DFT results

optB88-vdW gives orthorhombic Al4AsSb3 [Pmm2] (remark: without LO-TO splitting) a highest optical phonon frequency at Γ of 342 cm-1. r2SCAN predicts that GaAl3N4 [C2/m] (-3% biaxial strain in the (001) plane) (remark: without LO-TO splitting) has a highest optical phonon frequency at Γ of 800 cm-1. PBEsol predicts that Ba2CuSi [R3m] (remark: without LO-TO splitting) has a highest optical phonon frequency at Γ of 241 cm-1. PBEsol predicts that cubic Y6InBiO2 [Fm-3m] (+1% [110] uniaxial strain, lateral dimensions fixed) (remark: without LO-TO splitting) has a highest optical phonon frequency at Γ of 376 cm-1. PET-OMAD-S+D3(BJ) (machine-learned potential) predicts that hexagonal YHBrI [P63mc] (+2% [0001] uniaxial strain, lateral dimensions fixed) (remark: without LO-TO splitting) has a highest optical phonon frequency at Γ of 1055 cm-1. r2SCAN gives Rb2MgCdF6 [Fm-3m] (+0.75% biaxial strain in the (001) plane) (remark: without LO-TO splitting) a highest optical phonon frequency at Γ of 489 cm-1. r2SCAN gives tetragonal Ti8Hg [I4/mmm] (remark: without LO-TO splitting) a highest optical phonon frequency at Γ of 268 cm-1. PET-OMAD-S (machine-learned potential) gives rhombohedral V4Mo [R-3m] (under an applied pressure of 8 GPa) (remark: without LO-TO splitting) a highest optical phonon frequency at Γ of 276 cm-1. HISS gives orthorhombic Rb2TeS2 [Cmc21] (remark: without LO-TO splitting) a highest optical phonon frequency at Γ of 375 cm-1. PBEsol gives rhombohedral In5AlN6 [R3] (remark: without LO-TO splitting) a highest optical phonon frequency at Γ of 619 cm-1. PET-OMAD-S (machine-learned potential) predicts that monoclinic Rb2SnMg2Te4 [C2/m] (remark: without LO-TO splitting) has a highest optical phonon frequency at Γ of 287 cm-1. PBEsol predicts that tetragonal BaSr3Ni4Si4 [I4mm] (under an applied pressure of 2 GPa) (remark: without LO-TO splitting) has a highest optical phonon frequency at Γ of 364 cm-1. PBEsol predicts that rhombohedral VTiCN [R3m] (under an applied pressure of 7.5 GPa) (remark: without LO-TO splitting) has a highest optical phonon frequency at Γ of 737 cm-1. r2SCAN gives monoclinic Al2SSe2 [Cc] (+1% (010) biaxial strain) (remark: without LO-TO splitting) a highest optical phonon frequency at Γ of 489 cm-1. PBEsol predicts that monoclinic NaHClBr [Cm] (remark: without LO-TO splitting) has a highest optical phonon frequency at Γ of 1202 cm-1. PBEsol predicts that L12 MnNi3 [Pm-3m] (+2% uniaxial strain along [110]) (remark: without LO-TO splitting) has a highest optical phonon frequency at Γ of 298 cm-1. PET-OMat-S (machine-learned potential) predicts that MgZn3Se4 [Pmm2] (remark: without LO-TO splitting) has a highest optical phonon frequency at Γ of 293 cm-1. HISS gives B11 TiCu (under +4.5% shear between [100] and [001]) (remark: without LO-TO splitting) a highest optical phonon frequency at Γ of 335 cm-1. PET-OMat-S+D3(BJ) (machine-learned potential) gives CsGaGeSeS3 [P1] (remark: without LO-TO splitting) a highest optical phonon frequency at Γ of 369 cm-1. vdW-DF2 gives orthorhombic CsRbLi4BiSb [Pmm2] (under an applied pressure of 2 GPa) (remark: without LO-TO splitting) a highest optical phonon frequency at Γ of 394 cm-1. r2SCAN predicts that orthorhombic Rh2CdCu3 [Cmmm] (remark: without LO-TO splitting) has a highest optical phonon frequency at Γ of 235 cm-1. HSE06 predicts that MoAgNi2 [I-4m2] (remark: without LO-TO splitting) has a highest optical phonon frequency at Γ of 261 cm-1. PBEsol predicts that tetragonal Ni2AuGa [P4/mmm] (-2.4% (001) biaxial strain) (remark: without LO-TO splitting) has a highest optical phonon frequency at Γ of 252 cm-1. PBEsol predicts that trigonal Zn2Cd4SeTe5 [P3m1] (+3% (0001) biaxial strain) (remark: without LO-TO splitting) has a highest optical phonon frequency at Γ of 212 cm-1. SevenNet-l3i5 (machine-learned potential) predicts that tetragonal TiPtO4 [I41md] (remark: without LO-TO splitting) has a highest optical phonon frequency at Γ of 757 cm-1. r2SCAN predicts that rhombohedral Nb2Os3Sn2 [R3m] (remark: without LO-TO splitting) has a highest optical phonon frequency at Γ of 225 cm-1. MEAM (force field) gives tetragonal MnFe2Co3 [P4/mmm] (+2.4% (110) biaxial strain) (remark: without LO-TO splitting) a highest optical phonon frequency at Γ of 284 cm-1. r2SCAN gives SnTiSi2O7 [C2] (on the lattice of SnZrSi2O7) (remark: without LO-TO splitting) a highest optical phonon frequency at Γ of 959 cm-1. GFN1-xTB (tight binding) predicts that tetragonal ScGa6AlN8 [P-42m] (remark: without LO-TO splitting) has a highest optical phonon frequency at Γ of 550 cm-1. PET-OMat-S (machine-learned potential) gives rhombohedral Ge7S2Se2Te3 [R-3m] (remark: without LO-TO splitting) a highest optical phonon frequency at Γ of 220 cm-1. PBEsol gives rhombohedral MnRu4Ga3 [R-3m] (remark: not the ground state; without LO-TO splitting) a highest optical phonon frequency at Γ of 245 cm-1. PBEsol predicts that orthorhombic GaAl2As3 [C2221] (remark: without LO-TO splitting) has a highest optical phonon frequency at Γ of 377 cm-1.